formula, symmetry, system, method, remark, result
2H-AlN, -, "Zn_Al–Y_Al, charge -1, atom: Y with 5 N at 2.15 to 2.99 Å, part of the defect", r2SCAN ΔSCF, "such values missed their lab check, which had only other elements", core-level Y 3d binding-energy shift (relative to Y on Al's site at charge 0) -0.61 eV; initial-state part of the Y 3d shift (relative to Y on Al's site at charge 0) -0.59 eV; final-state (screening) part of the Y 3d shift (relative to Y on Al's site at charge 0) -0.02 eV
HfZrO₄, "Pc, monoclinic", "Y_Hf–Ta_Hf, polar orthorhombic phase, Hf and Zr in alternate (001) planes, charge 0, atom: Y with 7 O at 2.15 to 2.35 Å, part of the defect", r2SCAN ΔSCF, "such values missed their lab check, which had only other elements", core-level Y 3d binding-energy shift (relative to Y on Hf's site at charge -1) 0.23 eV; initial-state part of the Y 3d shift (relative to Y on Hf's site at charge -1) 0.23 eV; final-state (screening) part of the Y 3d shift (relative to Y on Hf's site at charge -1) 0.00 eV